Computed values

| compound | symmetry | case | theory | remark | result |
|---|---|---|---|---|---|
| non-crystalline In-Zn oxide of metal composition In:Zn = 1:1 | - | O atom (bonded to 4 In; 3.55 Å from the defect) at interstitial H (charge -1; as a hydroxyl; nearest metals Zn at 2.3 Å, In at 2.5 Å, In at 2.6 Å, In at 2.8 Å and In at 2.8 Å) | r2SCAN | not checked against measurements; a learned potential made the glass; metals trap two of the electrons, and in HSE06 such forms are almost never as stable as charge +1; includes a lasting rearrangement of the glass; without the cell's charged background, about 0.2 eV higher per unit of positive charge; with the core hole its sign may differ | initial-state O 1s core-level binding energy shift relative to the O average in the defect-free film 0.26 eV; initial-state contribution to the O 1s binding energy shift, referenced to the same atom with no defect present -0.28 eV |
| α-Al2O3 | R-3c | Rh on Al's site, net spin 1 μB at charge -1 and 2 μB at charge -2 | HSE06 | - | mass-weighted displacement ΔQ between charge states -1 and -2 1.95 amu^½ Å; maximum atomic displacement between charge states -1 and -2 0.15 angstrom |
| h-BN-like AlN with 16.7% Cr substitution on the cation sublattice, layers constrained to be planar | - | zero stress, one Al₄₀Cr₈N₄₈ special quasirandom structure (SQS) | HSE06 on r²SCAN+rVV10 geometries | this method missed its lab check; an electronic state is unsure | calculated electronic band gap (counting any defect levels) 2.1 eV |
| cubic TaN | Fm3̄m | randomly distributed substitutional O on N sites, 2.9 defects per 100 lattice sites, i.e. 6% of the N sublattice | LDA on PBEsol geometries | the perfect host distorts too | electronic density of states at the Fermi energy, N(EF) 0.34 states/(eV atom) |
| cubic SiC | F4̄3m | recoil event initiated on the carbon sublattice, primary knock-on atom with 4 bonds to Si, initial kinetic energy 20.6 eV, directed along [0.17 -1 0.01], 48° from head-on with a bonded neighbor, aimed 0.7 Å wide of the C atom 4.3 Å ahead, one 184-atom simulation at 0 K | r²SCAN molecular dynamics | - | number of surviving C vacancies 1; number of surviving Si vacancies 0.00; number of displaced atoms remaining (interstitial, off-site or antisite) 2; like-atom replacement count 0.00; final PKA displacement 3.5 angstrom |
| In₂O₃ (amorphous) | - | In atom (with a share of the trapped electrons; neighbours O at 2.17, 2.25, 2.26 and 2.33 Å; nearest metal In at 3.12 Å; 1.92 Å from the defect) at an O vacancy (charge 0; the missing O was bonded to 3 In; nearest metals In at 1.9 Å, In at 2.4 Å, In at 3.1 Å, In at 3.7 Å and In at 3.8 Å) | LAK ΔSCF on r²SCAN geometries | not checked against measurements; a learned potential made the glass; the structure isn't a minimum in HSE06; it may ionize in a larger cell; includes a lasting rearrangement of the glass | core-electron binding energy shift ΔCEBE of In 3d from the In mean in the defect-free film -0.46 eV |
| Si(100)-(2×1) surface made up of H–Si–Si–NH₂ dimers with all NH₂ groups on one side of the row | - | band of the wag of NH2 bonded to Si (mixed with the Si-N stretch of NH2 bonded to Si; 4 modes per cell) at the reacting site before the step N-H* + HfCl4 → N-HfCl3* + HCl, 1.2 nm² surface cell | r²SCAN+rVV10 | - | participation of the named motion in the band 64 % |
| a-InGaZnO (In:Ga:Zn = 5:1:6) | - | O atom (bonded to 2 In and 1 Ga; 3.64 Å from the defect) at interstitial H (charge +1; as a hydroxyl; nearest metals Zn at 2.2 Å, Zn at 2.5 Å, In at 2.6 Å, In at 2.7 Å and Ga at 2.9 Å) | r2SCAN | not checked against measurements; a learned potential made the glass; without the cell's charged background, about 0.2 eV higher per unit of positive charge; with the core hole its sign may differ | initial-state O 1s core-level binding energy shift relative to the O average in the defect-free film -0.28 eV; initial-state contribution to the O 1s binding energy shift, referenced to the same atom with no defect present 0.08 eV |